InAuOSe [P4mm] / PBEsol / volume 18.0 Å^3/atom
Hf₂N₂Se [P6₃/mmc] / PET-OMat-S (machine-learned potential) / volume 15.1 Å^3/atom